crystal; symmetry; case; experimental value; theory; result
smithsonite (ZnCO₃); R-3c, rhombohedral; +1.5% biaxial strain in the (0001) plane; unstrained ZnCO3 (smithsonite, R-3c): a = 4.66, c = 14.99 Å, density = 4.4 g/cm³; DFT-PBEsol; "unit-cell edge length a 4.735 Å; cell length c 14.65 Å; crystallographic density D_x 4.391 g cm⁻³; mean NN distance 1.461 Å; minimum first-shell distance around Zn 2.123 Å; longest Zn bond length in the first coordination shell 2.123 Å"
InCu7O4; P2/m; -; -; DFT-PBE; "unit-cell edge length a 4.419 Å; length of lattice vector b 5.940 Å; cell length c 6.834 Å; crystallographic density D_x 5.856 g cm⁻³; mean NN distance 1.919 Å; β angle of the conventional unit cell 99.70 degrees"
hexagonal CoTl₃Na₃O₄; P6₃mc, hexagonal; -; -; PBE+U; "unit-cell edge length a 7.955 Å; cell length c 7.068 Å"
tetragonal PdCo₂Fe; P4mm, tetragonal; -; -; DFT-PBE; "unit-cell edge length a 2.636 Å; cell length c 7.119 Å; crystallographic density D_x 9.407 g cm⁻³; mean NN distance 2.502 Å; minimum first-shell distance around Fe 2.526 Å; longest Fe bond length in the first coordination shell 2.689 Å"
AuInSTe; R3m; at 3 GPa; -; DFT-PBE; "unit-cell edge length a 4.268 Å; cell length c 20.93 Å; crystallographic density D_x 7.114 g cm⁻³; mean NN distance 2.544 Å; minimum first-shell distance around Te 2.829 Å; longest Te bond length in the first coordination shell 2.829 Å"
ζ′-GaAg₂; -; -0.5% biaxial strain in the (0001) plane; -; DFT-PBE; "unit-cell edge length a 7.766 Å; cell length c 2.959 Å; crystallographic density D_x 9.200 g cm⁻³; mean NN distance 2.751 Å; minimum first-shell distance around Ga 2.707 Å; longest Ga bond length in the first coordination shell 2.959 Å"
orthorhombic Ir₃Mn; Cmcm, orthorhombic; -; -; DFT-PBEsol; "unit-cell edge length a 5.380 Å; length of lattice vector b 9.325 Å; cell length c 4.266 Å; crystallographic density D_x 19.60 g cm⁻³; mean NN distance 2.625 Å; minimum first-shell distance around Ir 2.625 Å"
zinc-blende SiGe; F-43m; +1% uniaxial strain along [111]; -; DFT-PBEsol; "unit-cell edge length a 5.569 Å; crystallographic density D_x 3.873 g cm⁻³; mean NN distance 2.409 Å; minimum first-shell distance around Si 2.409 Å; longest Si bond length in the first coordination shell 2.421 Å; average lateral strain -0.168 %"
hexagonal SnInLi₂; P6₃/mmc, hexagonal; at 2 GPa; -; DFT-PBEsol; "unit-cell edge length a 4.862 Å; cell length c 8.443 Å; crystallographic density D_x 4.754 g cm⁻³; mean NN distance 2.798 Å; average nearest-neighbor distance at the 3-coordinate Sn site 2.807 Å"
HfZrTi2O8; Pm; +1% uniaxial strain along [001]; -; DFT-PBEsol; "unit-cell edge length a 6.188 Å; length of lattice vector b 3.879 Å; cell length c 9.350 Å; crystallographic density D_x 3.650 g cm⁻³; mean NN distance 1.885 Å; minimum first-shell distance around Zr 1.963 Å"
SnNiSbF7; Cmcm; -; -; PBE+U; "unit-cell edge length a 6.687 Å; length of lattice vector b 11.25 Å; cell length c 7.916 Å"
cubic MoLaMgKO₆; F-43m, cubic; -; -; DFT-PBE; "unit-cell edge length a 7.946 Å; crystallographic density D_x 5.220 g cm⁻³; mean NN distance 2.112 Å"